First-principles data

When BaTaRuAs2 [I-4m2] is calculated with DFT-PBEsol (remark: without LO-TO splitting), the maximum zone-center phonon frequency (no LO-TO splitting) is 258 1/cm.